Simulation summary

We ran r²SCAN on Sr₄Cu₂Al₃ (C2/m) and found that its ρλ along the worst axis is 36.4 ×10⁻¹⁶ Ω m².